r2SCAN+rVV10 gives a surface N atom (bonded to 3 Si; 1.6 Å below the surface's top heavy atom; one of 12 alike) of β-Si3N4(0001) with 6.0 Si-H and 6.0 NH per nm² a minimum N–Si bond length of 1.72 Å and a longest N–Si bond of 1.73 Å.